DFT results

Crystal; Space group; System; Functional; Remark; Result; observed
tetragonal Sc2Pt3Bi; P4/mmm, no. 123; -; r2SCAN meta-GGA; -; net magnetization 0.00 μB/atom; -
TiO2; Pbcn; -; r2SCAN meta-GGA; -; "effective electron mass m_n* in the direction of lowest mass 1.10 m0; electron effective mass in the heaviest direction 16.12 m0; splitting between the lowest and next conduction bands at the conduction band minimum 0.02 eV; smallest splitting between the lowest and next conduction bands near the conduction band minimum 0.00 eV; magnitude of the exchange splitting of the conduction band edge 0.00 eV; lowest hole effective mass in any crystal direction 2.06 m0"; TiO2 (anatase, I41/amd): electron mass 1 m_e (approximate), hole mass 0.8 m_e
Zn2GeO4; R-3; -; an optimally tuned hybrid with spin-orbit coupling; -; calculated E_gap 5.30 eV; band gap 4.68 eV
orthorhombic BeAl2GeO6; Pna21, no. 33; -; r2SCAN meta-GGA; -; net magnetization 0.00 μB/atom; -
cubic Ti3Cr3O; Fd-3m, no. 227; -; DFT (PBEsol); -; mean atomic volume 12.2 Å³ per atom; -
monoclinic Na11AgBiNb3O16; Cm, no. 8; -; r²SCANh; -; E_f -2.11 eV per atom; -
cubic Sc2AuZn; Fm-3m, no. 225; -; r2SCAN meta-GGA; -; E_f -0.64 eV per atom; -
orthorhombic NaNi2AlO6(010) surface; Pmm2, no. 25; no spin; r²SCAN+U+rVV10; may be polar; γ_surf 0.49 J m-2; -
tetragonal Hf3H2S2; I41/acd, no. 142; -; r2SCAN meta-GGA; -; E_f -0.96 eV per atom; -
rhombohedral AcWN3(11-20) surface; R3c, no. 161; -; r2SCAN meta-GGA; -; VBM depth below vacuum 5.01 eV; -
hexagonal HfTi2WC4; P63/mmc, no. 194; -; r2SCAN meta-GGA; -; bulk modulus 289 GPa; -
monoclinic trititanium pentoxide (Ti3O5); C2/m, no. 12; (010) facet; r2SCAN meta-GGA; -; WF 3.19 eV; -
zircon dysprosium vanadate; -; -; r2SCAN meta-GGA; -; E_f -3.32 eV per atom; -
tetragonal LuCoSi; P4/nmm, no. 129; -; r2SCAN meta-GGA; -; mean atomic volume 16.2 Å³ per atom; -
α-germanium monoselenide; -; -; r²SCAN+D4; -; sliding barrier ΔE_slide 5.80 meV/Å^2; -
monoclinic ThHfSi2O8; C2/c, no. 15; -; r2SCAN meta-GGA; -; net magnetization 0.00 μB/atom; -
monoclinic Pb2ZnSi2O7; C2/c, no. 15; -; r2SCAN meta-GGA; -; mean atomic volume 14.0 Å³ per atom; -
RuPdZnTe; P-4m2; -; r2SCAN meta-GGA; -; net magnetization 0.00 μB/atom; -
trigonal CaTc2O8; P-3m1, no. 164; -; r2SCAN meta-GGA; -; mean atomic volume 18.2 Å³ per atom; -
trigonal W4Sb3As3Te2Se6; P3, no. 143; -; r²SCAN+rVV10; -; "calculated density 7.27 g/cm³; cohesion energy 4.30 eV per atom"; -
monoclinic Mg15V2O18; C2, no. 5; -; r²SCAN+U (on a learned potential's structures, which DFT didn't relax again where its forces were small, with any size correction from that potential's own relaxations); -; interstitial Cu migration barrier along the lowest-energy path 2.46 eV; -
tetragonal Ag3SbSe4; I-42m, no. 121; -; r²SCAN+rVV10; -; mean atomic volume 27.1 Å³ per atom; -
(CO2)(TeF6); P2/m; (120) surface; r²SCAN+rVV10; -; γ_surf 0.12 J m-2; -
Cs2S2; Immm; -; r²SCAN+rVV10; -; "modulus of rigidity 3 GPa; elastic modulus 7 GPa"; -